| formula | symmetry | case | theory | result |
|---|---|---|---|---|
| NdCrB4 | Pbam | - | r2SCAN+rVV10 | density 6.32 g/cm³; energy above competing phases -32 meV/atom; states at Fermi level 0.05 per eV per atom |
| Co1 Gd1 Mg2 | Cmcm | (010)-oriented surface | r2SCAN | surface energy 0.86 J/m2 |
| Ag16Cd7RhGe8Te8Se24 | P1 | - | r2SCAN+rVV10 | density 5.91 g/cm³; energy above competing phases 70 meV/atom; cohesive energy 3.12 eV/atom; states at Fermi level 0.00 per eV per atom |
| Ir2 Pr1 Zn4 | P4₂/mnm | - | r2SCAN | density 10.93 g/cm³; energy above competing phases 48 meV/atom; states at Fermi level 0.37 per eV per atom |